First-principles data

Rh$_3$Si$_2$ (P$\bar{3}$m1)
functional: r2SCAN
bulk elastic modulus: 226 GPa

YIrAs (P$\bar{6}$2m)
functional: r2SCAN
cell volume per atom: 18.2 A^3/atom

SrAu$_2$Al$_3$ (C2/m)
functional: r2SCAN
imaginary part of the interband dielectric function at 0.5 eV: 82
imaginary part of the interband dielectric function at 0.75 eV: 52
imaginary part of the interband dielectric function at 1 eV: 30
imaginary part of the interband dielectric function at 1.25 eV: 23
imaginary part of the interband dielectric function at 1.5 eV: 18
imaginary part of the interband dielectric function at 2 eV: 13

MoRu$_5$ (Cm)
functional: r2SCAN
bulk elastic modulus: 325 GPa

Ba$_4$SnSb (I4$_1$/amd)
functional: r2SCAN
bulk elastic modulus: 23 GPa

Mg$_2$(PO$_4$)Cl (Pna2$_1$)
functional: HSE06
theoretical smallest direct gap: 6.89 eV
theoretical E$_{gap}$ with SO coupling: 6.86 eV

HfFeB$_4$ (Cmmm)
functional: r2SCAN
Fe spin moment magnitude (with SOC): 1.06 μB

TiPd$_6$Au$_5$ (Cmmm)
functional: r2SCAN
imaginary part of the interband dielectric function at 3 eV: 13
imaginary part of the interband dielectric function at 5 eV: 5.6